Simulation summary

[DFT-r2SCAN] PbCaTl₂O₆ (space group R3): nearest neighbours (Pb–O) = 2.17 Å, nearest neighbours (Tl–O) = 2.19 Å, nearest neighbours (Ca–O) = 2.29 Å
[r²SCAN+U] CuGeTeO₆ (space group C2/c): nearest neighbours (Ge–O) = 1.86 Å, nearest neighbours (Te–O) = 1.91 Å, nearest neighbours (Cu–O) = 1.98 Å
[r²SCAN+rVV10] IrY₆Te₂ (space group P6̄2m): nearest neighbours (Y–Ir) = 2.83 Å, nearest neighbours (Y–Te) = 3.22 Å
[DFT-r2SCAN] Sn₃Zr₄Sc₂C₃ (space group C2/c): nearest neighbours (Zr–C) = 2.29 Å, nearest neighbours (Sc–C) = 2.32 Å, nearest neighbours (Sc–Sn) = 3.11 Å